hexagonal WSe2 (0001)/GaSe (0001) (P-6m2) by r²SCAN+rVV10 → ideal work of separation 0.26 J m⁻², shortest interfacial contact distance 3.64 Å, interface dipole 0.01 eV
hexagonal MoC (10-11)/rhombohedral Sb2Te3 (0001) by r²SCAN+rVV10 (remark: this method failed a lab check: work of separation) → ideal work of separation 1.25 J m⁻²
tetragonal ZnSnAs2 (110)/tetragonal InGaAs2 (100) [zincblende (110)] heterostructure by r²SCAN+rVV10 (remark: not checked against measurements) → valence band offset (ZnSnAs2 relative to InGaAs2) 0.03 eV, conduction band offset (ZnSnAs2 relative to InGaAs2) 0.07 eV
ScGa3 on 6H-SiC(000-1) by r²SCAN with HSE06 band edges (remark: this method failed its lab check) → barrier height Φ_Bn 1.76 eV, barrier height Φ_Bp 1.15 eV
cubic GaAs (110)/orthorhombic ZrGeTe4 (010) by r²SCAN+rVV10 → ideal work of separation 0.35 J m⁻², shortest interfacial contact distance 2.98 Å, interface dipole 0.48 eV
I-42d AgInTe2(110) on F-43m AgI(110) by HSE06 hybrid DFT (remark: not checked against measurements) → valence band offset (AgInTe2 relative to AgI) 0.58 eV, conduction band offset (AgInTe2 relative to AgI) -0.89 eV
cubic ErMg (100)/orthorhombic LaRhO3 (100) by r²SCAN+rVV10 → shortest interfacial contact distance 2.11 Å, interface dipole -1.37 eV
ZrC/AlP (001) by r2SCAN meta-GGA → interface energy per unit area 0.49 J m⁻²